First-principles data

gas-phase reaction SEt2 → SEt + Et by CCSD(T)//PBE0-D3(BJ) (remark: not checked against measurements) => bond dissociation enthalpy at 298 K 300.2 kJ/mol
the reaction CH3N(CH)CH2CN(CH3)CH3* → CH3N(C)CH2CN(CH3)CH3* + H* on Ni(111) by rev-vdW-DF2 => C-H distance in the transition state (breaking bond) 1.57 Å, magnitude of the transition state's imaginary frequency (rigid slab) 708 cm-1, net Bader charge on the adsorbate in the transition state -0.53 e, zero-point correction to the forward barrier -0.14 eV
m-HfO₂ (110) slab in vacuum (P21/c, 8 cation layers), with 1 × (O replaced by NH) on each face per 38 Å² cell by r2SCAN+rVV10 (remark: not checked against measurements) => effective coordination number in cation layer 1 (counted from the surface, mean of both faces) 5.3, effective coordination number in cation layer 2 (counted from the surface, mean of both faces) 6.5, effective coordination number in cation layer 3 (counted from the surface, mean of both faces) 6.7, effective coordination number in cation layer 4 (counted from the surface, mean of both faces) 6.7
gaseous WI5, name: tungsten pentaiodide by ωB97M-V//ωB97X-D3(BJ) (remark: a ground state's spin is unsure; the ion may have a lower form) => change in the cation's energy on relaxing from the neutral's geometry 0.04 eV